| Formula | Space group | Functional | B$_0$ [GPa] |
|---|---|---|---|
| AgMoO$_2$(AsO$_4$) | #19 | r²SCAN | 39 |
| CsNa3Li12Ge4O16 | I4/m | r²SCAN | 72 |
| Mg$_2$AlAsN$_4$ | #1 | r²SCAN | 158 |
| Ti$_4$Ga$_2$AlGe$_5$ | #119 | GGA-PBEsol | 120 |
| NiCuZn$_2$ | #123 | r²SCAN | 149 |
| Cu$_6$CdO$_8$ | #225 | r²SCAN | 146 |
| Sc$_4$Mg$_3$ | #139 | r2SCAN+rVV10 | 53 |
| Li$_2$C$_2$N$_8$·2H$_2$O | #2 | r2SCAN+D4 | 34 |
| γ-TiCu | - | r²SCAN | 145 |
| Y4As3Se | I4/mmm | r2SCAN+rVV10 | 86 |
| Zr$_3$Co | #63 | r²SCAN | 99 |
| Y$_3$Te$_2$ | #62 | r2SCAN+rVV10 | 68 |